Calculations on Si_B–S_N in c-BN (in the q = 0 charge state) with r2SCAN meta-GGA (remark: such values missed their lab check, which had only other elements) yield a B 1s binding-energy shift from the defect-free crystal in the initial-state approximation (average of 2 atoms 2.3 Å from the defect center) of 0.07 eV, an initial-state B 1s core-level binding energy shift relative to the pristine crystal for an atom 2.4 Å from the defect center of 0.07 eV, a B 1s binding-energy shift from the defect-free crystal in the initial-state approximation (average of 2 atoms 2.6 Å from the defect center) of -0.50 eV, an initial-state B 1s core-level binding energy shift relative to the pristine crystal for an atom 2.9 Å from the defect center of -1.37 eV, a B 1s binding-energy shift from the defect-free crystal in the initial-state approximation (average of 2 atoms 3.1 Å from the defect center) of 0.16 eV and an initial-state B 1s core-level binding energy shift relative to the pristine crystal for an atom 4.9 Å from the defect center of -0.33 eV.